Computed values

When rhombohedral ordered Cs1.5K1.5P (R-3m) is calculated with MACE-MPA-0 (machine-learned potential), the energy of formation is -0.04 eV per atom.
We ran GGA-PBEsol on rhombohedral Cu4Ni3 (R3m) and found that its energy of formation is 0.01 eV per atom.
We ran GGA-PBEsol on rhombohedral MoRaF6 (R-3m) and found that its energy of formation is -3.00 eV per atom.
We ran HSE on hexagonal Rh2B3 (P63/mmc) and found that its energy of formation is -0.22 eV per atom.